[r2SCAN] NaLiBeF4 (Pnma): distance to the next valence band = 0.00 eV
[r2SCAN] ZrCuZn2 (F-43m): energy of formation = -0.24 eV/atom
[r2SCAN+U+rVV10] CsMnSn2Cl8 (P-1): hole mass (at 19° from the normal to the bc plane) = 1.6 m_e, hole mass (at 11° from [1−11]) = 2.8 m_e, hole mass (at 22° from [011]) = 6.6 m_e
[r2SCAN] Y6N5 (C2/m): bulk modulus = 138 GPa
[r2SCAN] silicon(IV) oxide (Imma): energy above hull = 21 meV/atom, cohesive energy = 6.45 eV/atom, density = 1.80 g/cm³; vs experiment: SiO2 (phase not stated): density 2.65 g/cm³ (crystalline); SiO2 (quartz, P3121): cohesive energy 1851 kJ/mol, or 6.395 eV per atom (0 K)
[r2SCAN] YbPd2Ge2 (I4/mmm): mean Bader basin volume (Yb) = 16.5 Å³, mean Bader basin volume (Pd) = 19.4 Å³, mean Bader basin volume (Ge) = 18.2 Å³
[r2SCAN] Mg3ZnSn2 (Ibam): shear modulus = 15.9 GPa, Young's modulus = 43.0 GPa, Poisson ratio = 0.35, density = 4.58 g/cm³, hydrostatic bulk modulus = 46.2 GPa, universal anisotropy index = 1.1
[r2SCAN] Ba2Pd4SnSb3 (P-4m2): reflectance (450 nm) = 25 %, reflectance (550 nm) = 48 %, reflectance (633 nm) = 61 %, reflectance (650 nm) = 62 %